Simulation summary

When an excess fluorine atom in a-Ir₄₅Ta₅₅ (single-cell value, site of lowest energy, neighbors Ta (2.08 Å), Ta (2.13 Å), Ta (2.17 Å)) is calculated with r²SCAN (remark: a most stable site has a host atom moved to another place, and a lower one may have been missed; a learned potential made the glass), the vibrational frequency of F in the fixed host (lowest of three modes) is 324 cm⁻¹, the vibrational frequency of F in the fixed host (middle of three modes) is 368 cm⁻¹ and the vibrational frequency of F in the fixed host (highest of three modes) is 440 cm⁻¹.
When surface-bound atomic fluorine on molybdenum (111) (F coverage 5.8 atoms/nm² (3 per cell), most weakly bound adatom at its most stable site, the rest staying adsorbed) is calculated with rev-vdW-DF2 (remark: metastable, as a structure with another adatom moved lies lower), the vibrational frequency of F in the fixed host (lowest of three modes) is 102 cm⁻¹, the vibrational frequency of F in the fixed host (middle of three modes) is 195 cm⁻¹ and the vibrational frequency of F in the fixed host (highest of three modes) is 396 cm⁻¹.
When F_ad on RuAl(110) (mixed Al/Ru termination) (F coverage 10.5 atoms/nm² (8 per cell), most weakly bound adatom at its most stable site, the rest staying adsorbed) is calculated with rev-vdW-DF2 (remark: metastable, as a structure with a displaced host atom lies over 1 eV lower), the vibrational frequency of F in the fixed host (lowest of three modes) is 97 cm⁻¹, the vibrational frequency of F in the fixed host (middle of three modes) is 279 cm⁻¹ and the vibrational frequency of F in the fixed host (highest of three modes) is 385 cm⁻¹.
We ran rev-vdW-DF2 on fluorine interstitial in the subsurface region of Pd(111) (F adlayer at 5.0 at./nm² (3 at./cell), most weakly held atom buried at its energetically preferred site 2.15–4.3 Å down, rest of the layer still on the surface) (remark: a host atom moved far off its site) and found that its vibrational frequency of F in the fixed host (lowest of three modes) is 143 cm⁻¹, its vibrational frequency of F in the fixed host (middle of three modes) is 157 cm⁻¹ and its vibrational frequency of F in the fixed host (highest of three modes) is 381 cm⁻¹.
We ran rev-vdW-DF2 on the transition state for diffusion of F into the Co/Si-terminated CoSi(100) surface (the most weakly bound atom of an adsorbed layer of 5.1 F atoms/nm² (4 per cell), with the others left on the surface, between its most stable site on the surface and that up to 2.15 Å deep) (remark: the saddle leads to a state with another adatom moved) and found that its vibrational frequency of F in the fixed host (lower of two modes across the path) is 304 cm⁻¹ and its vibrational frequency of F in the fixed host (higher of two modes across the path) is 406 cm⁻¹.